Calculated properties

According to r2SCAN meta-GGA, TaMnFeSn [F-43m] has a d$_{NN}$(Fe–Sn) of 2.70 Å and a d$_{NN}$(Ta–Mn) of 2.70 Å. According to r2SCAN meta-GGA, Sr$_{2}$Pd$_{3}$GaAl$_{4}$ [P$\bar{4}$m2] has an absorption cross section per particle volume (C$_{abs}$/V) for a small sphere immersed in water, 400 to 700 nm of 29 μm²/μm³ and an absorption cross section per particle volume (C$_{abs}$/V) for a small sphere immersed in water, 700 to 1350 nm of 4.5 μm²/μm³.